Computed values

rev-vdW-DF2//r2SCAN+rVV10 run on amorphous Al2O3 with 7.2 OH per nm², bis(ethylbenzene)molybdenum adsorbed on a full inhibitor layer of bis(dimethylamino)dimethylsilane (bound by SiMe2(NMe2)2 + H* → SiC4H12N* + C2H7N; 1.8 per nm²), 1.11 nm² cell (remark: not checked against measurements; crowded by its periodic images; one patch of a glass that a learned potential made; the slab has a lower form) finished: molecular adsorption energy (negative if bound) = -0.74 eV
RPBE//r2SCAN+rVV10 run on bare Cu(111), H2 adsorbed on a full inhibitor layer of pivalic acid (bound by tBuCOOH → C5H9O2* + ½ H2; 3.4 per nm²), 1.48 nm² cell (remark: r2SCAN+rVV10 missed its lab check on layers' densities and losses) finished: molecular adsorption energy (negative if bound) = 0.24 eV
rev-vdW-DF2//r2SCAN+rVV10 run on a-Si₃N₄ with 4.3 NH₂/nm² and 4.3 NH/nm², tetrakis(tert-butoxo)hafnium adsorbed on a full inhibitor layer of acetylacetone (enol) (bound by Hacac + NH2* → C5H7O2* + NH3; 3.4 per nm²), in-plane cell area 1.16 nm² (remark: not checked against measurements; crowded by its periodic images; one patch of a glass that a learned potential made; the slab has a lower form) finished: molecular adsorption energy (negative if bound) = -0.89 eV
optB88-vdW//r2SCAN+rVV10 run on clean (110) facet of Mo, MoO2Br2 adsorbed on a full inhibitor layer of aniline (bound by aniline → C6H6N* + ½ H2; 2.6 per nm²), less one molecule per cell,, in-plane cell area 1.54 nm² (remark: not checked against measurements; its electronic state is in doubt) finished: molecular adsorption energy (negative if bound) = -5.17 eV
optB88-vdW//r2SCAN+rVV10 run on clean (0001) facet of Ru, thiophene adsorbed, in-plane cell area 1.01 nm² (remark: not checked against measurements) finished: molecular adsorption energy (negative if bound) = -2.44 eV
r2SCAN+rVV10 run on bare TiN(100), WF6 adsorbed on a full inhibitor layer of aniline (bound by aniline → C6H6N* + ½ H2; 4.5 per nm²), 1.78 nm² cell (remark: not checked against measurements) finished: molecular adsorption energy (negative if bound) = -0.57 eV
optB88-vdW//r2SCAN+rVV10 run on bare W(110), tetrakis(dimethylamido)hafnium adsorbed on a full inhibitor layer of hexafluoroacetylacetone (enol) (bound by Hhfac → C5HO2F6* + ½ H2; 2.0 per nm²), less one molecule per cell,, 1.48 nm² cell (remark: not checked against measurements) finished: molecular adsorption energy (negative if bound) = -1.47 eV
HSE06-D3(BJ)//r2SCAN+rVV10 run on amorphous SiO₂ with 4.1 OH/nm², bis(tert-butylimido)bis(dimethylamido)molybdenum adsorbed on a full inhibitor layer of bis(dimethylamino)dimethylsilane (bound by SiMe2(NMe2)2 + H* → SiC4H12N* + C2H7N; 2.1 per nm²), less one molecule per cell,, in-plane cell area 1.45 nm² (remark: not checked against measurements; one patch of a glass that a learned potential made; the reference layer relaxed to a lower form; the slab has a lower form) finished: molecular adsorption energy (negative if bound) = -1.00 eV
r2SCAN+rVV10 run on amorphous TiO2 with 4.1 OH per nm², MoO2Cl2 adsorbed on a full inhibitor layer of trimethoxy(propyl)silane (bound by Si(nPr)(OMe)3 + H* → SiC5H13O2* + CH4O; 2.0 per nm²), less one molecule per cell,, 1.46 nm² cell (remark: not checked against measurements; one patch of a glass that a learned potential made) finished: molecular adsorption energy (negative if bound) = -1.25 eV
r2SCAN+rVV10 run on hydroxylated m-ZrO₂(-111) with 4.5 bridging OH/nm², tetrakis(dimethylamido)hafnium adsorbed on a full inhibitor layer of aniline (bound by aniline + OH* → C6H6N* + H2O; 2.3 per nm²), in-plane cell area 1.33 nm² (remark: not checked against measurements; it binds more strongly between the inhibitors) finished: molecular adsorption energy (negative if bound) = -0.99 eV
rev-vdW-DF2//r2SCAN+rVV10 run on amorphous HfO2 with 6.7 OH per nm², tetrakis(tert-butoxo)hafnium adsorbed on a full inhibitor layer of acetylacetone (enol) (bound by Hacac + OH* → C5H7O2* + H2O; 3.3 per nm²), 1.19 nm² cell (remark: not checked against measurements; crowded by its periodic images; one patch of a glass that a learned potential made) finished: molecular adsorption energy (negative if bound) = -0.90 eV
optB88-vdW//r2SCAN+rVV10 run on Ge(100)-p(2×2) (bare surface, buckled dimers), SiHCl3 adsorbed, in-plane cell area 1.28 nm² (remark: not checked against measurements) finished: molecular adsorption energy (negative if bound) = -0.52 eV